Computed values

Q: What does ωB97M-V//ωB97X-D3(BJ) give for the gas-phase dissociation GaH(NEtMe)⁺ → GaH⁺ + NEtMe (remark: not checked against measurements)?
A: The dissociation energy at 0 K is 3.70 eV.

Task: estimate the r2SCAN+rVV10 result for single Mg atom on freestanding 1H-MoTe$_2$ monolayer with one Te vacancy in the top Te layer (landing site when arriving from above).
Answer: Bader charge of Mg 1.41 e, Hirshfeld moment of Mg 0.09 μB, net spin moment 2 μB and shortest Mg-Mo distance 2.80 Å

Task: estimate the r²SCAN result for Rh-site Nb at the energy barrier top for 1/6[11$\bar{2}$] shear on (111) in Rh (space group Fm$\bar{3}$m) (remark: not checked against measurements).
Answer: segregation energy (on the site nearest the fault plane, negative if bound) -0.009 eV, segregation energy (on the lowest site near the fault, negative if bound) -0.153 eV and change in the fault energy per 1% of sites (estimated for a dilute random solution) -7.6 mJ/m²

Task: estimate the a mean-field microkinetic model on RPBE//rev-vdW-DF2 (worse than guessing on published processes) result for thermal Ir ALD on Ir(111) with CpIr(C2H4)2 as the precursor and NH$_3$ as the co-reactant (doses: 10 Pa for 2 s then 100 Pa for 10 s, with 5 s purges) (remark: this model missed its lab check; the model has no sink for the precursor's carbon, so any that stays limits growth; no growth of Ir; that may be false, as this functional puts deposition too far uphill).
Answer: net Ir growth per cycle (100 °C) 0.00 atoms/nm², net Ir growth per cycle (200 °C) 0.00 atoms/nm², net Ir growth per cycle (300 °C) 0.00 atoms/nm² and net Ir growth per cycle (400 °C) 0.00 atoms/nm²